Simulation summary

| Crystal | Space group | experiment | Method | Result |
|---|---|---|---|---|
| CaGa2I6 | R3, rhombohedral | - | r2SCAN+rVV10 shifted to the HSE06 gap | refractive index at long wavelengths 2.11; electronic permittivity 4.45; refractive index at 589 nm 2.21; birefringence at long wavelengths 0.078; birefringence at 589 nm 0.060; Abbe number 14 |
| cubic dicalcium stannide | - | - | r2SCAN shifted to the HSE06 gap | refractive index at long wavelengths 3.17; electronic permittivity 10.0; refractive index at 589 nm 3.15; onset of direct absorption at 1 per μm 1.21 eV; calculated onset above band gap 0.17 eV; onset of direct absorption at 10 per μm 1.46 eV |
| Cs2ClF | R-3m, rhombohedral | - | r2SCAN+rVV10 shifted to the HSE06 gap | refractive index at long wavelengths 1.58; electronic permittivity 2.51; refractive index at 589 nm 1.60; birefringence at long wavelengths 0.014; birefringence at 589 nm 0.016; Abbe number 55 |
| NiTeO4 | P2/m, monoclinic | - | r2SCAN+U+rVV10 shifted to the HSE06 gap | refractive index at long wavelengths 1.99; electronic permittivity 3.95; refractive index at 589 nm 2.04; birefringence at long wavelengths 0.238; birefringence at 589 nm 0.256; onset of direct absorption at 1 per μm 3.52 eV |
| Rb2Li2P2Se6 | C2/m, monoclinic | - | r2SCAN+rVV10 shifted to the HSE06 gap | refractive index at long wavelengths 2.16; electronic permittivity 4.67; refractive index at 589 nm 2.28; birefringence at long wavelengths 0.196; birefringence at 589 nm 0.250; onset of direct absorption at 1 per μm 2.86 eV |
| Rb5Nb2S4Cl9 | Immm, orthorhombic | - | r2SCAN+rVV10 shifted to the HSE06 gap | refractive index at long wavelengths 1.96; electronic permittivity 3.82; refractive index at 589 nm 2.03; birefringence at long wavelengths 0.107; birefringence at 589 nm 0.166; onset of direct absorption at 1 per μm 3.38 eV |
| YPaN2Te | I4mm, tetragonal | - | r2SCAN shifted to the HSE06 gap + spin-orbit coupling | refractive index at long wavelengths 3.04; electronic permittivity 9.21; refractive index at 589 nm 3.66; birefringence at long wavelengths 0.265; birefringence at 589 nm 0.479; onset of direct absorption at 1 per μm 1.94 eV |
| Bi4V2O11 | P1 | Bi2VO5.5 (alloy): refractive index = 2.4 (film, at 532 nm) | r2SCAN+rVV10 shifted to the HSE06 gap | refractive index at long wavelengths 2.14; electronic permittivity 4.56; refractive index at 589 nm 2.21; birefringence at long wavelengths 0.083; birefringence at 589 nm 0.094; Abbe number 20 |
| CeMoBO6 | P2_1/c, monoclinic | - | r2SCAN+U shifted to the HSE06 gap | refractive index at long wavelengths 1.98; electronic permittivity 3.94; refractive index at 589 nm 2.03; birefringence at long wavelengths 0.022; birefringence at 589 nm 0.027; Abbe number 29 |
| Cs4CaPu3O12 | Im-3m, cubic | - | r2SCAN shifted to the HSE06 gap | refractive index at long wavelengths 2.34; electronic permittivity 5.46; refractive index at 589 nm 3.50; onset of direct absorption at 1 per μm 2.09 eV; calculated onset above band gap 0.22 eV; onset of direct absorption at 10 per μm 2.12 eV |
| C10H14F6N2O4V2 | P-1, triclinic | - | r2SCAN+rVV10 shifted to the HSE06 gap | refractive index at long wavelengths 1.70; electronic permittivity 2.89; refractive index at 589 nm 1.74; birefringence at long wavelengths 0.303; birefringence at 589 nm 0.319; onset of direct absorption at 1 per μm 2.56 eV |
| C16H12Cl2N2S3 | C2/c, monoclinic | - | r2SCAN+rVV10 shifted to the HSE06 gap | refractive index at long wavelengths 1.87; electronic permittivity 3.50; refractive index at 589 nm 1.93; birefringence at long wavelengths 0.037; birefringence at 589 nm 0.061; Abbe number 19 |
| Cu3B7O13Br | F-43c, cubic | - | r2SCAN shifted to the HSE06 gap | refractive index at long wavelengths 1.83; electronic permittivity 3.36; refractive index at 589 nm 1.88; Abbe number 20; onset of direct absorption at 1 per μm 3.16 eV; calculated onset above band gap 0.02 eV |
| Cs4ZnO3 | P2_1/c, monoclinic | - | r2SCAN+rVV10 shifted to the HSE06 gap | refractive index at long wavelengths 1.87; electronic permittivity 3.51; refractive index at 589 nm 1.93; birefringence at long wavelengths 0.058; birefringence at 589 nm 0.077; Abbe number 20 |
| PbBeGeO4 | Cm | - | r2SCAN shifted to the HSE06 gap | refractive index at long wavelengths 1.92; electronic permittivity 3.67; refractive index at 589 nm 1.96; birefringence at long wavelengths 0.027; birefringence at 589 nm 0.034; Abbe number 31 |
| Rb3TlAc2O6 | C2/m, monoclinic | - | r2SCAN shifted to the HSE06 gap | refractive index at long wavelengths 1.95; electronic permittivity 3.80; refractive index at 589 nm 2.02; birefringence at long wavelengths 0.096; birefringence at 589 nm 0.117; Abbe number 15 |
| CsBC4N4 | I41/a | - | r2SCAN shifted to the HSE06 gap | refractive index at long wavelengths 1.54; electronic permittivity 2.37; refractive index at 589 nm 1.55; birefringence at long wavelengths 0.014; birefringence at 589 nm 0.015; Abbe number 50 |
| B-type lutetium(III) oxide | - | refractive index = 1.99 (B-type, at 589 nm, only one index listed); Lu2O3 (Ia-3): electronic permittivity = 4 | r2SCAN shifted to the HSE06 gap | refractive index at long wavelengths 2.00; electronic permittivity 3.98; refractive index at 589 nm 2.02; birefringence at long wavelengths 0.041; birefringence at 589 nm 0.043; Abbe number 49 |
| C34H42Si4 | P-1, triclinic | - | r2SCAN+rVV10 shifted to the HSE06 gap | refractive index at long wavelengths 1.87; electronic permittivity 3.50; refractive index at 589 nm 2.04; birefringence at long wavelengths 0.550; birefringence at 589 nm 0.932; onset of direct absorption at 1 per μm 1.85 eV |
| AuPuI6 | P-1, triclinic | - | r2SCAN+rVV10 shifted to the HSE06 gap | refractive index at long wavelengths 2.73; electronic permittivity 7.47; refractive index at 589 nm 3.20; birefringence at long wavelengths 0.989; birefringence at 589 nm 1.737; onset of direct absorption at 1 per μm 1.28 eV |
| Cs2Ag2TiSe4 | C222, orthorhombic | - | r2SCAN+rVV10 shifted to the HSE06 gap | refractive index at long wavelengths 2.33; electronic permittivity 5.42; refractive index at 589 nm 2.53; birefringence at long wavelengths 0.062; birefringence at 589 nm 0.081; onset of direct absorption at 1 per μm 2.71 eV |
| C7H8ClN3O4 | Cc | - | r2SCAN+rVV10 shifted to the HSE06 gap | refractive index at long wavelengths 1.82; electronic permittivity 3.31; refractive index at 589 nm 1.93; birefringence at long wavelengths 0.317; birefringence at 589 nm 0.414; Abbe number 7.4 |
| C6H10F6N2Si | P2/c, monoclinic | - | r2SCAN+rVV10 shifted to the HSE06 gap | refractive index at long wavelengths 1.58; electronic permittivity 2.51; refractive index at 589 nm 1.61; birefringence at long wavelengths 0.206; birefringence at 589 nm 0.230; Abbe number 33 |
| NaPdPtO4 | Imma, orthorhombic | - | r2SCAN shifted to the HSE06 gap | refractive index at long wavelengths 2.50; electronic permittivity 6.25; refractive index at 589 nm 2.91; birefringence at long wavelengths 0.143; birefringence at 589 nm 0.481; onset of direct absorption at 1 per μm 2.27 eV |